Computed values

- cassiterite (SnO₂), N atom occupying an O lattice site adjacent to a N atom occupying an O lattice site, charge 0, spin 1, about C2h symmetry, nucleus: O with 3 Sn at 2.06 to 2.07 Å, 2.93 Å from the atom with the most spin, mean of 4 alike: DD-PBE0 on HSE06 geometries isotropic part of the ¹⁷O hyperfine tensor -1.29 MHz, ¹⁷O anisotropic HFCC A_aniso (A∥ = A_iso + 2A_aniso) -1.25 MHz, oxygen-17 quadrupole coupling constant (QCC) 6.47 MHz, Voronoi spin population of the atom 0.012 electrons
- reaction Co(iPr-dad)2(g) + 8 SiH2I2(g) → CoSi2(s) + 2 CH3CCH(g) + 3 C2H4(g) + 6 SiI2(g) + 4 HCN(g) + 10 H2(g) + 4 HI(g), iPr-dad: 1,4-diisopropyl-1,4-diazabutadiene: ωB97M(2) with measured sublimation enthalpies and rev-vdW-DF2's formation energy of the solid (remark: the same calculation in ωB97M-V missed its lab check) 298 K reaction enthalpy 21.02 eV
- tetragonal (P42/nmc) ZrO2 with Sc on 6.25% of the cation sites and W on 3.12% of the cation sites, stress-free, one quasi-random Zr29Sc2WO64 cell: LDA (remark: the same calculation in r2SCAN+rVV10 missed its lab check) energy relative to the polar o-phase (Pca2_1) 9.8 meV per formula unit
- hydroxylated bixbyite In₂O₃(111) surface with 3.4 bridging OH groups per nm², surface In atom (bonded to 5 O, and to N of the adsorbate; 1.6 Å below the adsorbate-free surface's top heavy atom) beside reacted Hf(NMe2)4 (turned into C8H25HfN4 (with H from the slab, on In and O)), areal coverage of 0.56 per square nanometer: PBEsol ΔSCF on r2SCAN+rVV10 geometries (remark: its lab check passed, but had no case like this; other products may be lower) binding energy offset of the indium 3d5/2 photoemission peak from the substrate's own peak 0.15 eV